Calculated properties

Q: What does rVV10 give for C7H6Bi2 (space group P21, #4)?
A: The atomic volume is 14 Å³ per atom.